Calculated properties

Task: estimate the GW (G₀W₀@r²SCAN) result for Cs4Ag2PBi (Amm2).
Answer: calculated widest gap in the density of states around E_F 1.723 eV and calculated energy gap between occupied and unoccupied states 1.723 eV

Q: What does rSCAN give for La6RuNi4Al3Sn (P-6m2)?
A: The mean density of states in a window of roughly ±0.4 eV centred on E_F is 0.797 states/eV per atom.

Task: estimate the r2SCAN result for the (110) surface of MgBeSe2 (I-42d) (6.0 Å film).
Answer: specific surface energy 0.54 J m⁻²

Q: What does HSE06 give for Mn2GeSe4 (I-42m) (remark: not the ground state)?
A: The largest on-site spin moment is 4.505 μ_B.

Q: What does LAK give for ordered MgPbTe0.25S0.75Se (P1) (remark: doubtful: it includes the strain energy of another functional's geometry)?
A: The formation energy is -0.94 eV/atom.

Task: estimate the r2SCAN result for a platinum-for-nickel substitution in Fe3Co3Ni2 (R-3m) (12.5% Pt).
Answer: cell length a 2.533 Å, c 49.06 Å, average distance from the dopant site to its 12 nearest neighbors 2.551 Å and ΔV/V (per-atom volumes) 1.750 %

Task: estimate the LDA result for the (10-10) surface of InSbSe2 (R-3m) (7.2 Å film).
Answer: IP 4.94 eV

Task: estimate the PBEsol result for the (10-11) surface of Mg6Pt2Ag (P-3m1) (7.2 Å film).
Answer: work function φ 3.51 eV

Task: estimate the HSE06 result for the (11-20) surface of Zr2AlC (R-3m) (4.9 Å film).
Answer: work function φ 3.46 eV

Q: What does PBEsol+SOC give for La2AlSi (Amm2)?
A: The minimum optical phonon frequency ω_min at the Γ point (imaginary modes negative) is 89.36 cm⁻¹.

Task: estimate the PBEsol result for AgIn8 (I4/mmm).
Answer: volume 24.2 Å^3/atom

Q: What does HSE06 give for the (010) surface of Li3Tl2Br5 (C2/m) (8.3 Å film)?
A: The calculated band gap is 4.52 eV.

Task: estimate the PET-OMat-S (machine-learned potential) result for ordered Tl2CSe2.5S0.5 (P1) (remark: doubtful: it relaxed to a cell whose proportions differ from the given one's by over 8%).
Answer: volume 30.8 Å^3/atom

Q: What does r2SCAN give for a tantalum-for-copper substitution in stannite-type Cu2ZnSiTe4 (1 in 10)?
A: The cell length a is 6.014 Å, the c is 12.02 Å, the average distance from the dopant site to its 4 nearest neighbors is 2.663 Å and the ΔV/V (per-atom volumes) is 2.295 %.

Task: estimate the HSE06 result for an aluminum-for-zinc substitution in Mg4Au2Zn (R-3m) (1 in 7).
Answer: ΔE_sub 0.26 eV

Q: What does PBEsol+D3(BJ) give for a neutral antimony-on-arsenic antisite defect (site 1 of 2) in ordered AlP0.2As0.4Sb0.4 (R3m) (70-atom cell, from the pure elements) (remark: doubtful: it includes the strain energy of another functional's geometry)?
A: The energy of formation is 0.51 eV.